DFT results

- m-hafnia, complex formed by S substituting for O and a vacant O site, charge +1, spin 1/2, on the O site with 3 Hf at a mean 2.08 Å and the O site with 3 Hf at a mean 2.08 Å, about C1 symmetry, nucleus: Hf with 6 O at 2.03 to 2.24 Å and 1 S at 3.24 Å, 3.43 Å from the atom with the most spin: HSE06 Voronoi atomic spin population ρ 0.213 electrons, integrated s spin density inside the atomic PAW sphere 0.004 electrons, p contribution to the site's PAW-sphere spin magnetisation 0.006 electrons, d contribution to the site's PAW-sphere spin magnetisation 0.093 electrons
- 4H-silicon carbide, complex formed by Al substituting for Si and Be substituting for Si, 4H polytype, charge 0, spin 1/2, on the hexagonal site of Si and the quasi-cubic site of Si, about Cs symmetry, nucleus: Si with 4 C at 1.87 to 1.90 Å, 1.87 Å from the atom with the most spin, mean of 2 alike, the higher in isotropic coupling's size of 2 such: PBEsol on HSE06 geometries (remark: the ground state is unsure; a mean over unlike nuclei or directions; may be spin-contaminated) Voronoi atomic spin population ρ 0.003 electrons